First-principles data

Crystal  Symmetry  Case  Functional  Remark  Result
amorphous-phase ZrO2  -  reaction Zr-O + NH3 → Zr-NH2 + H-O of one molecule with one Zr-O bond, for one 2.03 Å Zr–O bond chosen for its low-energy transition state, attacked Zr coordinated by 7 O, leaving O by 3 Zr, Zr–O–Zr angles 106° and 110° to that bond  r2SCAN+rVV10  a learned potential made the glass; the attacked bond doesn't fully break  calculated electronic gap of the cell at k = 0 in the transition state (TS) 4.00 eV; calculated Γ-point electronic gap of the cell in the reaction's final state 4.01 eV
aqueous conversion of [Co(C3H6NO2)(H2O)4]⁺ (octahedral, quartet, ligand bound by 1 amine N and 1 carboxyl O) to [Co(C3H6NO2)(H2O)3]⁺ (trigonal bipyramidal, quartet, ligand bound by 1 amine N and 1 carboxyl O)  -  balanced by liquid water; ligand, in any protonation state: L-alaninate  ωB97M-V/SMD//B3LYP-D4 with no outer waters  not checked against measurements  standard ΔG at 25 °C 18.2 kJ mol⁻¹
tetragonal MoSi2  I4/mmm  antimony-for-molybdenum substitution  RPBE  not checked against measurements; may not be converged with the cell's size  defect formation energy relative to the lowest-energy Sb site at the Mo-rich limit where a native defect becomes spontaneous 7.95 eV; defect formation energy relative to the lowest-energy Sb site at the Si-rich limit where a native defect becomes spontaneous 0.00 eV; formation energy relative to the most stable Sb site, at the midpoint of the chemical potential range 3.94 eV
the gas-phase dissociative electron attachment e⁻ + GaH3(py) → GaH3⁻ + pyridine  -  py: pyridine  ωB97M-V//ωB97X-D3(BJ)  not checked against measurements  0 K thermochemical threshold energy 0.67 eV
yttrium-doped wurtzite Ga0.75Sc0.25N (8.33% of cation sites)  -  zero stress, single Ga32Sc12Y4N48 SQS, homogeneous polarization switching via the nonpolar h-BN-like phase  HSE06 on r2SCAN+rVV10 geometries  -  calculated band gap Eg (at the transition state) 2.58 eV
ionizing electron–GeCl2(NH2)2 collision producing GeCl2(NH2) + NH2⁺ + 2e in the gas phase  -  -  B2GP-PLYP-D3(BJ)//ωB97X-D3(BJ)  not checked against measurements  0 K thermochemical threshold energy 14.70 eV
amorphous Si3N4, surface groups: 4.3 NH2/nm² + 4.3 NH/nm²  -  H2O adsorbed on a full inhibitor layer of acetylacetone (enol) (bound by Hacac + NH2* → C5H7O2* + NH3; 3.4 per nm²), lateral cell area: 1.16 nm²  transition-state theory on HSE06-D3(BJ)//r2SCAN+rVV10  r2SCAN+rVV10 missed its lab check on layers' densities and losses; one patch of a glass that a learned potential made; the slab has a lower form  Arrhenius activation energy Ea,des for desorption of the intact molecule, T = 250 °C 0.26 eV; log10 of the rate coefficient for molecular desorption in s⁻¹ at 150 °C 12.2; log10 of the rate coefficient for molecular desorption in s⁻¹ at 250 °C 12.8
InGaZnO4 with an amorphous structure  -  Zn atom (bonded to 4 O at 1.86 to 2.12 Å), pristine, quenched model 1  DFT-r2SCAN  such values missed their lab check; a learned potential made the glass  nuclear quadrupole coupling constant C_Q of ⁶⁷Zn -26.6 MHz; quadrupolar asymmetry 0.80
In-Zn-O in the amorphous phase (In:Zn at. ratio 1:3)  -  O atom (bonded to 3 In and 1 Zn; 3.86 Å from the defect) at an O vacancy holding two H (charge 0; as two H on metals; the missing O was bonded to 3 In and 1 Zn; nearest metals In at 2.1 Å, Zn at 2.1 Å, In at 2.2 Å, In at 2.6 Å and Zn at 2.9 Å)  DFT-r2SCAN  not checked against measurements; a learned potential made the glass; with the core hole its sign may differ  initial-state oxygen 1s core-electron binding energy minus its mean value in the film without defects 0.01 eV; initial-state O 1s core-level shift (CLS) from the same atom's binding energy in the pristine structure 0.04 eV
the gas-phase dissociative electron attachment e⁻ + SiMe3(NCO) → SiMe3⁻ + NCO  -  -  r2SCAN-D4//ωB97X-D3(BJ)  not checked against measurements  0 K thermochemical threshold energy 4.46 eV
SiCl overlayer on Ir(111)  -  simulation cell of 1.03 nm² in the surface plane  rev-vdW-DF2  -  work function for an areal density of 3.9 adsorbates per nm² 5.25 eV; mean atoms-in-molecules (Bader) net charge per adsorbate at 3.9 per square nanometre 1.08 e; work function for an areal density of 4.8 adsorbates per nm² 5.19 eV; mean atoms-in-molecules (Bader) net charge per adsorbate at 4.8 per square nanometre 1.07 e; work function for an areal density of 6.8 adsorbates per nm² 5.03 eV; mean atoms-in-molecules (Bader) net charge per adsorbate at 6.8 per square nanometre 1.06 e
bilayer of α-In2Se3-type Ga2S3 (fourfold side up) on α-In2Se3-type Ga2S3 (fourfold side down) in AbBcA CaBbC stacking  -  stacking notation starts at the bottom, capitals mark anions  DFT (LDA)  not checked against measurements  energy relative to AbBcA BcAaB stacking 10.04 meV per unit cell; distance from the top atomic plane of the lower layer to the bottom atomic plane of the upper layer 3.009 Å; rigid-layer shear mode frequency 15.1 cm-1; rigid-layer compressional mode frequency 28.9 cm-1